Computed values

encounter complex for gas-phase conversion of WOF4 and AlCl3 into WOClF3 and AlCl2F by ligand exchange, multiplicity: singlet; ωB97X-D3(BJ); tungsten–fluorine distance for the bond that the reaction cleaves: 1.84 Å; MBO of the W–F bond that breaks in the reaction: 1.09; aluminum–chlorine distance for the bond that the reaction cleaves: 2.26 Å; MBO of the Al–Cl bond that breaks in the reaction: 0.68; W-Cl bond distance (bond that forms during the reaction): 2.52 Å; W-Cl Mayer bond order (bond formed by the reaction): 0.59